Formula & Space group & Case & Functional & Remark & Result \\
\hline
SrCa2YPt & P2/m & - & PBEsol & - & lattice parameter along the a axis 5.424 angstrom; lattice constant b 5.673 angstrom; lattice constant c 5.676 angstrom \\
CaLaN4 & C2 & neutral H interstitial defect (H_i), 24 atoms per supercell & PBEsol & - & density of states within about 0.4 eV of the Fermi energy 0.424 states/eV per atom \\
Ti3Pt2Ga & P4/mmm & neutral Pt vacancy (V_Pt), 24 atoms per supercell & r2SCAN & - & density of states within about 0.4 eV of the Fermi energy 0.944 states/eV per atom \\
InAl2As3 & Cm & - & r²SCAN-L & - & conduction-band effective mass 0.10 m0 \\
Ca2Pt4ZnSn3 & P-4m2 & neutral Ca vacancy (V_Ca), 30-atom cell, μi = μi(pure element) & PBEsol & - & formation enthalpy 3.14 eV \\
zircon-type LuVO4 & I41/amd & Ti substituting for Lu, 1 in 6 & PBEsol & - & net spin magnetization integrated over the cell 1 Bohr magnetons; maximum atom-resolved spin moment 0.581 Bohr magnetons \\
carlfriesite (CaTe3O8) & - & P atom occupying an O lattice site (P_O) (site 2 of 4), substitution level 1/16 & HSE06 & - & ΔE_sub 3.94 eV \\
Sn2Pt2SSe7 & P1 & neutral S on the Sn site (S_Sn), 36-atom cell, μi = μi(pure element) & TPSS & doubtful: it includes the strain energy of another functional's geometry & formation enthalpy 2.49 eV \\
Be2HgZn3Te6 & Cm & - & PBEsol & - & calculated width of the largest electronic gap close to EF 1.121 eV; calculated occupied-unoccupied gap 1.121 eV \\
Y2ScGaN4 & C2/m & neutral Sc on the Ga site (Sc_Ga), 32 atoms per supercell & DD-r²SCANH & - & calculated width of the largest electronic gap close to EF 1.577 eV; calculated occupied-unoccupied gap 1.577 eV \\
LiCuNb2Se6 & R3 & - & MACE-MPA-0 (machine-learned potential) & - & Γ-point frequency of the computational cell's topmost phonon branch 342.8 1/cm; ΔE_mix vs. R-3 CuNbSe3 and R-3 LiNbSe3 4.093 meV atom⁻¹ \\
MgMnGe & P4/nmm & (100) face, 9.6 Å slab & LDA & - & work function φ 4.45 eV \\
Mn2Sn3O8 & C2/m & (100) face, 10.0 Å slab & WC & doubtful: it includes the strain energy of another functional's geometry & E_surf 0.53 J/m² \\
Ag3P11 & Cm & - & HSE06 & - & calculated width of the largest electronic gap close to EF 1.447 eV; calculated occupied-unoccupied gap 1.447 eV \\
Ta4Co3IrGe4 & R3m & - & HSE06 & - & calculated band-gap energy 0.00 eV \\
L12 ScGa3 & - & - & r2SCAN & doubtful & density of states within about 0.4 eV of the Fermi energy 0.322 states/eV per atom \\
Sc6Sb5Te & C2/m & - & PBEsol & - & softest optical mode frequency at q = 0 (negative if unstable) 66.23 1/cm \\
Cr3As & Pm-3n & - & r2SCAN & - & density of states within about 0.4 eV of the Fermi energy 0.815 states/eV per atom \\
InBiTe2 & R-3m & - & PBEsol & - & E_f -0.23 eV/atom \\
Li3Ba2TaN4 & C2/c & - & PBEsol & - & hole effective mass (harmonic mean over directions) 1.713 m0 \\
CoIn2 & I4/mcm & (101) surface, 6.3 Å film & r2SCAN & - & density of states within about 0.2 eV of the Fermi energy 0.391 states/eV per atom; DOS spin polarization near EF 7.31 % \\
Ra2AsI & R-3m & neutral I vacancy (V_I), 28-atom cell, μi = μi(pure element) & r2SCAN & - & formation enthalpy 3.98 eV \\
FrRbO4 & C2/m & - & HSEsol & doubtful: the cell isn't fully relaxed & density of states within about 0.4 eV of the Fermi energy 0.761 states/eV per atom \\
CuTa2O6 & Imm2 & - & N12 & - & maximum atom-resolved spin moment 0.524 Bohr magnetons \\